[MACE-MPA-0 (machine-learned potential)] ordered Sn0.25Si0.75O2 (#10), under biaxial strain of -1.6% in the (001) plane: energy relative to the unstrained cell = 6.499 meV/atom, mean in-plane stress, positive in tension = -7.167 GPa
[SevenNet-l3i5 (machine-learned potential)] ZrNbF6 (#225), under biaxial strain of +1% in the (111) plane: energy relative to the unstrained cell = 0.277 meV/atom, mean in-plane stress, positive in tension = 0.251 GPa
[SevenNet-l3i5 (machine-learned potential)] beta-brass (CuZn) (Pm-3m), -1.2% biaxial strain in the (110) plane: energy relative to the unstrained cell = 1.779 meV/atom, mean in-plane stress, positive in tension = -1.891 GPa
[PET-OMAD-S (machine-learned potential)] SrAu2 (#191), under biaxial strain of -0.5% in the (0001) plane: energy relative to the unstrained cell = 0.586 meV/atom, mean in-plane stress, positive in tension = -0.776 GPa
[AM05] B20 manganese monosilicide, +1.6% strain applied along the [111] axis (remark: doubtful): energy relative to the unstrained cell = 3.285 meV/atom, uniaxial stress, positive in tension = 5.910 GPa
[MACE-MPA-0 (machine-learned potential)] CdZn2O3 (P3m1), -2% biaxial strain in the (0001) plane: energy relative to the unstrained cell = 5.598 meV/atom, mean in-plane stress, positive in tension = -3.304 GPa
[PET-MAD-S 1.6 (machine-learned potential)] Ta2NbN3 (#189), under biaxial strain of -1% in the (0001) plane: energy relative to the unstrained cell = 4.567 meV/atom, mean in-plane stress, positive in tension = -6.942 GPa
[SevenNet-0 (machine-learned potential)] AuGaSeTe (R3m), +1% biaxial strain in the (0001) plane, other dimensions held: energy relative to the unstrained cell = 2.050 meV/atom, mean in-plane stress, positive in tension = 1.111 GPa